First-principles data

Q: What does DFT (PBEsol) give for ZrAl2CaO6 (space group P4/mmm)?
A: The formation energy is -2.99 eV atom⁻¹.

Q: What does DFT (PBEsol) give for Fe5Sc (space group P6/mmm)?
A: The density of states N(E) averaged over approximately E_F ± 0.2 eV is 0.891 states/eV per atom, the degree of spin polarisation around E_F is 2.66 % and the highest spin magnetic moment among all atomic sites is 1.910 Bohr magnetons.

Task: estimate the HSE06 hybrid DFT result for CaSiOSe2 (space group P212121).
Answer: B_0 28 GPa

Q: What does MACE-MPA-0 (machine-learned potential) give for MnCo4Ni4 (space group I4/mmm)?
A: The B_0 is 178 GPa.

Task: estimate the DFT (PBEsol) result for RuMn4Ge (space group Cmmm) (remark: doubtful).
Answer: frequency of the lowest Γ-point optical mode (negative values denote imaginary frequencies) 128.0 cm⁻¹

Q: What does r2SCAN meta-GGA give for Ge3SeTe2 (space group Pmmn) (+2.4% uniaxial strain along [100])?
A: The V/N is 26.4 Å3/atom.

Task: estimate the DFT (PBEsol) result for Ni3PdPt2 (space group P3m1).
Answer: polycrystalline transverse sound velocity 2.567 km s⁻¹ and Debye temperature Θ_D from the average sound velocity 364.6 K

Q: What does r2SCAN meta-GGA give for InY3N (space group Pm-3m) (at the lattice parameters of Y3TiN)?
A: The G_H is 68.72 GPa, the Young's modulus (Voigt–Reuss–Hill average) is 164.3 GPa, the single-crystal elastic constant C11 is 181.6 GPa, the single-crystal elastic constant C12 is 44.06 GPa, the single-crystal elastic constant C44 is 68.70 GPa and the Poisson's ratio (Voigt–Reuss–Hill average) is 0.195.